Computed values

DFT-PBE run on ordered BeZnS₁.₅Se₀.₅ [P3m1] finished: E_form = -0.81 eV/atom
DFT-PBEsol run on ordered Mg₀.₂₅Cd₀.₂₅Zn₀.₅O [P3m1], uniaxial ε_[112̄0] = +2.25%, ε⊥ = 0 finished: nearest-neighbor distance averaged over all atoms = 2.003 Å, shortest bond length from O to its first coordination sphere = 1.964 Å, distance from oxygen to the furthest atom in its first coordination sphere = 2.234 Å
DFT (LDA) run on NbMoS₄, ultrathin sheet finished: vacuum work function = 6.19 eV
DFT (LDA) run on ZnSnO₂ [I4mm] finished: second-order elastic constant C44 = 27.16 GPa
DFT-r2SCAN run on Li₂Mn₃GaO₈ [R3̄m] finished: mean atomic volume = 9.6 Å3/atom
DFT (LDA) run on GeZrCSn [P3m1] finished: DOS within ~0.2 eV of EF = 0.616 states/eV per atom
DFT-r2SCAN run on AlNbO4 [I-4m2], on the lattice of ScNbO4 finished: nearest-neighbor distance averaged over all atoms = 2.030 Å, Al-site bond length averaged over the 6 nearest neighbours = 2.034 Å
DFT-PBE run on Ag₃Pt [Pm3̄m], (001) plane strained biaxially by +1.5% (remark: doubtful) finished: DOS within ~0.2 eV of EF = 0.279 states/eV per atom
DFT-PBEsol run on MnFePd₃Ni₃ [Pmmm], pressurized to 4.5 GPa finished: net magnetization = 1.21 μB per atom
rVV10 run on ordered AlTe₀.₅Se₀.₅ [R3m] finished: hole effective mass mh* harmonically averaged over directions = 0.311 m_e, isotropic shear modulus μ (Hill approximation) = 16.14 GPa, Hill Young's modulus EH = 40.68 GPa, second-order elastic constant C11 = 77.15 GPa, second-order elastic constant C12 = 21.12 GPa
PET-OMAD-S (machine-learned potential) run on arsenopyrite (iron sulfarsenide), (001) plane strained biaxially by -0.75% finished: strain energy = 1.856 meV per atom, mean in-plane stress σ∥ (positive = tensile) = -2.917 GPa
revPBE run on AuInSn₃ [Cc], +1% biaxial strain parallel to (100), zero out-of-plane strain finished: DOS within ~0.2 eV of EF = 0.439 states/eV per atom, mean in-plane stress σ∥ (positive = tensile) = 0.964 GPa
DFT-HSE06 run on BaSnTi₂O₆ [Amm2] finished: computed lowest direct bandgap = 3.030 eV
rSCAN run on Si₃CGe₂ [Imm2], (001) plane strained biaxially by +4.5% finished: DOS within ~0.2 eV of EF = 0.067 states/eV per atom
DFT (LDA) run on ordered In₀.₁₂₅Ga₀.₈₇₅Se₀.₈₇₅S₀.₁₂₅ [P3m1] finished: hole effective mass mh* harmonically averaged over directions = 0.244 m_e
rigid-ion Morse (force field) run on ordered BaZr₀.₅Ti₀.₅O₃ [P4/mmm], (001) plane strained biaxially by -2.25% finished: mean atomic volume = 13.4 Å3/atom